Bi at the coincidence interface of Cu(111) with Si-terminated 3C-SiC(111), one solute atom per 0.72 nm², matched at 13:9 surface cells, rotated by 13.9°, SiC strained by -1.4% and -1.4% by r2SCAN meta-GGA (remark: not checked against measurements; an idealized interface, with no sites tried inside the SiC; the conductor would break within itself first) -> solute segregation energy to the free Cu fracture surface relative to a substitutional site in bulk Cu (negative if bound) -2.77 eV
platinum impurity at the CSL Σ3 (112)[1-10] symmetric tilt boundary in face-centred cubic copper, one impurity atom per 0.63 nm² by r2SCAN meta-GGA (remark: not checked against measurements) -> E(solute at its most stable site on either fracture surface) − E(solute on a substitutional site in bulk Cu) -0.14 eV
Zr segregant at the Al-terminated Cu(111)/α-Al2O3(0001) coincidence interface, 0.72 nm² of interface per solute atom, surface cell ratio 13:4, relative rotation 13.9°, residual Al2O3 strain -4.2% / -4.2% by r2SCAN meta-GGA (remark: not checked against measurements; an idealized interface, with no sites tried inside the Al2O3; the cell's two interfaces act on each other across the thin layer; the fracture surfaces are metastable) -> solute segregation energy to the free Cu fracture surface relative to a substitutional site in bulk Cu (negative if bound) -1.11 eV
niobium at the coincidence-lattice interface of copper (111) with the titanium-terminated (111) face of TiN, 0.66 nm² of interface per solute atom, surface cell ratio 4:3, relative rotation 30°, residual TiN strain -2.4% / -2.4% by r2SCAN meta-GGA (remark: not checked against measurements; an idealized interface, with no sites tried inside the TiN; the conductor would break within itself first) -> solute segregation energy to the free Cu fracture surface relative to a substitutional site in bulk Cu (negative if bound) -0.03 eV
Bi at the coincidence interface of Cu(111) with Ta-terminated rock-salt TaN(111), one solute atom per 0.72 nm², matched at 13:9 surface cells, rotated by 13.9°, TaN strained by -2.3% and -2.3% by r2SCAN meta-GGA (remark: not checked against measurements; an idealized interface, with no sites tried inside the TaN; the partner has distorted; the conductor would break within itself first) -> solute segregation energy to the free Cu fracture surface relative to a substitutional site in bulk Cu (negative if bound) -2.79 eV
F at the Cu(111)/Ta2N(0001) coincidence interface (trigonal Ta2N, Ta-terminated), 0.72 nm² of interface per solute atom, surface cell ratio 13:9, relative rotation 13.9°, residual Ta2N strain -1.2% / -1.2% by r2SCAN meta-GGA (remark: not checked against measurements; an idealized interface, with no sites tried inside the Ta2N; the conductor would break within itself first) -> solute segregation energy to the free Cu fracture surface relative to a substitutional site in bulk Cu (negative if bound) -2.44 eV
Li segregated to the coincidence interface between Cu(111) and Ru(0001), solute coverage 1 atom per 0.72 nm², 13:12 coincidence cell, 16.1° rotation, Ru strained -2.7% and -2.7% by r2SCAN meta-GGA (remark: not checked against measurements; an idealized interface, with no sites tried inside the Ru; the conductor would break within itself first) -> solute segregation energy to the free Cu fracture surface relative to a substitutional site in bulk Cu (negative if bound) -0.80 eV